When the etch step (*O)SiF3 + H2(g) → *OH + SiHF3(g) (H2 breaking the last Si-O back bond; once the site has reacted with 1 HF) on SiO2(0001) (α-quartz, 9.7 geminal SiOH/nm²) (1.44 nm² supercell) is calculated with rev-vdW-DF2//r²SCAN+rVV10 (remark: not checked against measurements), the adsorption energy before reaction (negative if bound) is -0.09 eV, the reaction energy (from the separated reactants to the separated products) is 0.89 eV, the reaction energy (from the separated reactants to the adsorbed products, before desorption) is 0.55 eV and the desorption energy of the gaseous product is 0.34 eV.
When an Au-for-Hf substitution in ordered Hf0.5Zr0.5O2 (P-1) (ordered alloy) is calculated with HSE, the distance from the Au atom to its nearest neighbour, O (charge -3) is 1.98 Å and the displacement of the Au atom from the lattice site (charge -3) is 1.21 Å.
We ran r²SCAN on the V_Al–O complex in titanium monoaluminide (P4/mmm) (O coordination: 1 Al + 4 Ti, one Ti atom shifted from Ti site to Al site) (remark: run without spin, though r2SCAN would give the crystal moments) and found that its Bader charge of O is -1.56 e and its Bader volume of O is 12.0 Å³.
We ran HSE on wurtzite AlN with 16.7% Y on the cation sublattice, the Y atoms occupying only every other basal plane (fully relaxed Al40Y8N48 supercell) and found that its longitudinal sound speed along c at open circuit is 9.38 km/s.
When an ordered monolayer of the thiol C10H5F17S (R-SH → RS* + H*, R = 1H,1H,2H,2H-perfluorodecyl, H* on a surface anion) on clean α-Al2O3(0001) surface (3.41 molecules/nm², 2 per cell) is calculated with rev-vdW-DF2 (remark: not checked against measurements), the reaction energy per molecule (from the uncoated surface and the gas, negative if favourable) is -2.12 eV and the reaction energy per area (from the uncoated surface and the gas, negative if favourable) is -7.2 eV/nm².
We ran DD-PBE0 on interstitial O in amorphous Ga-Zn oxide (Ga:Zn = 5:1) (at a site where it rests at charge 0 as a peroxide ion, with O bonded to Ga at 1.94 Å, Ga at 2.27 Å, and O bonded to Ga at 1.92 Å, Zn at 2.25 Å, Ga at 2.32 Å, Fermi level at the conduction band minimum, against ½O2) (remark: a learned potential made the glass; not checked against measurements, and a related check on crystals missed; one site in one model) and found that its formation energy (charge 0) is 1.42 eV and its formation energy (charge -2) is -3.46 eV.
When free-standing TiO2 in the rutile structure (P42/mnm, (100) slab, thickness = 2 cation layers) (bare surfaces) is calculated with r²SCAN on r²SCAN+rVV10 geometries (remark: not checked against measurements; the film left that phase as it relaxed, and what it became depends on the search), the excess energy per surface area (mean of both faces, relative to the crystal) is 0.814 J/m² and the magnitude of the difference between its faces' vacuum levels is 0.00 eV.
We ran r²SCAN on a Zn atom (bonded to 5 O; 2.87 Å from the defect) at interstitial H (charge +1; as a hydroxyl; nearest metals Zn at 2.2 Å, Zn at 2.3 Å, In at 2.7 Å, In at 2.8 Å and Zn at 2.9 Å) in amorphous In-Zn-O with In:Zn = 1:3 (remark: not checked against measurements; a learned potential made the glass; without the cell's charged background, about 0.2 eV higher per unit of positive charge; with the core hole its sign may differ) and found that its initial-state Zn 1s binding-energy shift (relative to its element's mean in the defect-free film) is -0.22 eV and its initial-state Zn 1s binding-energy shift (relative to the same atom without the defect) is 0.08 eV.
We ran r²SCAN ΔSCF on r²SCAN+rVV10 geometries on a surface Co atom (bonded to 9 Co, and to S of the adsorbate; 0.1 Å above the adsorbate-free surface's top heavy atom; one of 2 alike) beside the adsorbed product of the step EtSH → SEt* + H* (EtSH dissociates at a bond to H) on bare Co(0001) (coverage 1.19 per nm²) (remark: its lab check passed, but had no case like this; its calibration, in a metal, may not carry over; the product may have lower forms; about the mean of a spin-split line) and found that its core-level Co 2p3/2 binding energy (from the Fermi level, calibrated to one measured line) is 778.31 eV.
We ran PBEsol ΔSCF on r²SCAN+rVV10 geometries on a Zr atom (in C9H17N2Zr; bonded to 2 N and 5 C, and to 3 Ir of the surface) of reacted ZrCp(NMe2)3 (split into C9H17N2Zr (on Ir) and C2H6N (on Ir)) on bare Ir(111) slab (at a coverage of 0.98/nm²) (remark: not checked against measurements; other products may be lower; less sure for a transition metal in a compound) and found that its core-level Zr 3d5/2 binding-energy shift (relative to Zr bonded to 3 N and 5 C in gaseous ZrCp(NMe2)3, after adding the adsorbate-free surface's work function) is 0.35 eV.
When an O atom (neighbours Ga at 1.96 Å (which has 5 O), Zn at 2.00 Å (4 O), In at 2.08 Å (4 O); 2.62 Å from the defect) at an O vacancy holding one H (charge +1; as H on metal; the missing O was bonded to 1 Ga and 2 Zn; nearest metals Ga at 1.5 Å, Zn at 2.0 Å, Zn at 2.6 Å, Ga at 2.9 Å and Ga at 2.9 Å) in non-crystalline InGaZnO4 formed by cooling at 3 kelvin per picosecond is calculated with HSE06 ΔSCF on r²SCAN geometries (remark: not checked against measurements; a learned potential made the glass; includes a lasting rearrangement of the glass; without the cell's charged background, about 0.2 eV higher per unit of positive charge), the core-level O 1s binding-energy shift (relative to its element's mean in the defect-free film) is -0.52 eV.
We ran r²SCAN+rVV10 on wurtzite AlN with 16.7% Ca and 16.7% Zr on the cation sublattice ((0001) layer biaxially strained by +3%, one Al32Ca8Zr8N48 quasirandom cell, no configurational averaging) (remark: not checked against measurements) and found that its static permittivity perpendicular to c (at fixed strain) is 10.82 and its static permittivity along c (at fixed strain) is 14.30.
We ran DD-r²SCAN on interstitial Rh in 4H-SiC (P63mc) (net spin 1 μB at charge 0 and 0 μB at charge -1) (remark: such values missed their lab check) and found that its vertical emission energy if radiative (electron capture at charge 0) is 1.04 eV, its vertical photoionization energy (electron release from charge -1) is 2.44 eV, its vertical emission energy if radiative (hole capture at charge -1) is 1.07 eV and its vertical photoionization energy (hole release from charge 0) is 2.47 eV.
We ran r²SCAN molecular dynamics on the Si knock-on in elemental silicon (Fd-3m) (4-fold coordinated by Si, 144 atoms in the cell, 0 K, knock-on direction ≈3° from [221] and 19° from an outward bond vector, Si atom 2.2 Å ahead and 0.8 Å off that line) and found that its farthest excursion of the struck atom (after a recoil of 6.91 eV) is 0.89 Å, its farthest excursion of the struck atom (after a recoil of 8.29 eV) is 1.02 Å, its farthest excursion of the struck atom (after a recoil of 9.95 eV) is 1.28 Å, its farthest excursion of the struck atom (after a recoil of 11.9 eV) is 1.74 Å, its farthest excursion of the struck atom (after a recoil of 14.3 eV) is 2.19 Å and its farthest excursion of the struck atom (after a recoil of 15.7 eV) is 2.36 Å.
We ran a collision-limit estimate on r²SCAN-D4//PBE0-D3(BJ) on the gas-phase reaction GaMe2(SH) → GaMe2 + SH (remark: not checked against measurements) and found that its log10 of an upper bound on the high-pressure rate constant in s⁻¹ (200 °C) is -23.0, its log10 of an upper bound on the high-pressure rate constant in s⁻¹ (300 °C) is -16.0 and its log10 of an upper bound on the high-pressure rate constant in s⁻¹ (400 °C) is -11.0.
When one F atom on free-standing monolayer h-BN with a four-atom hole (one N and its three neighbours) whose 6 rim atoms are replaced by O is calculated with r²SCAN+rVV10 (remark: barely checked against measurements), the binding energy (at its deepest site, against the free atom, positive if bound) is 1.83 eV, the energy relative to ½ F2 (at its deepest site) is -0.98 eV and the energy relative to an adatom on the pristine sheet (at its deepest site) is -0.20 eV.
When an O interstitial in zinc monoxide (charge 0, C1 but nearly Cs symmetry, local vibrational mode: the 2nd highest of 4, mostly of atoms other than the defect's O) is calculated with RPBE at r²SCAN's lattice (remark: its lab check passed, but had no case like this; may lie within the host's longitudinal optical band), the harmonic wavenumber is 601 cm-1.
When a Zn atom (neighbours O at 1.95, 2.00, 2.02 and 2.10 Å; nearest metal Ga at 2.61 Å; 1.98 Å from the defect) at an O vacancy (charge +1; the missing O was bonded to 1 Ga and 3 Zn; nearest metals Ga at 1.6 Å, Zn at 2.0 Å, Zn at 2.0 Å, Zn at 2.6 Å and Zn at 3.5 Å) in amorphous In-Ga-Zn-O (In:Ga:Zn = 1:3:6) is calculated with LAK on r²SCAN geometries (remark: not checked against measurements; a learned potential made the glass; the isotropic part lacks core polarization; this form is never the stable one in HSE06), the isotropic ⁶⁷Zn hyperfine coupling is -10.2 MHz, the principal ⁶⁷Zn hyperfine value (smallest in size) is -8.7 MHz, the principal ⁶⁷Zn hyperfine value (middle in size) is -10.5 MHz and the principal ⁶⁷Zn hyperfine value (largest in size) is -11.3 MHz.
When gaseous PH2(iPr) (name: isopropylphosphine) is calculated with r²SCAN-D4//ωB97X-D3(BJ) (remark: this method's mean absolute error is over its lab check's limit), the vertical ionization energy is 9.10 eV.
We ran ωB97M-V/SMD//B3LYP-D4 on the aqueous cleavage of the Ga-N bond of [Ga(OH)3-NH2]⁻ (a cluster model of GaN in an alkali) by acid hydrolysis with H3O⁺ (hydrolytic pathway, 1 M etchant, 3 added explicit waters) (remark: this method missed its lab check; the metal has fewer neighbors than in many solids, so may react far more easily than its film; the metal may hold too few waters; ωB97M-V's barriers on metals are below measured ones) and found that its Gibbs energy barrier at 25 °C (largest rise from the reactants or any minimum reached first) is 38.9 kJ/mol and its log10 of the Eyring rate per bond in s⁻¹ (25 °C, 1 mol/L of etchant) is 6.0.
When the gas-phase dissociative electron attachment e⁻ + ReO2Cl2 → ReOCl2⁻ + O is calculated with r²SCAN-D4//ωB97X-D3(BJ) (remark: not checked against measurements), the thermochemical threshold energy at 0 K is 4.34 eV.
We ran GGA-PBEsol on gallium monophosphide (F-43m) (under uniaxial tension along [100], all other stress components relaxed) (remark: the same calculation in r2SCAN missed its lab check) and found that its ideal tensile strength (first peak of the true stress) is 25.1 GPa.
We ran rev-vdW-DF2 on the reaction N2* → 2 N* on Ru(0001) precovered with 9.8 NH per nm² (1.02 nm² cell) (remark: this method missed its lab check on clean surfaces' barriers; the layer rearranges into a higher form than its reference, and a lower one may exist; the barrier may be too high, as the path starts above the reactants' lowest state) and found that its activation barrier from the adsorbed reactant is 2.48 eV.
We ran r²SCAN+rVV10 on layered hexagonal (held flat) ZnO with Mg on 33.3% of the cation sites (clamped to the wurtzite phase's (0001) plane at +3% biaxial strain, one quasi-random Zn32Mg16O48 cell) and found that its volume per cation site is 21.64 Å³, its c/a ratio is 1.346 and its mean in-plane stress (positive if tensile) is -9.4 GPa.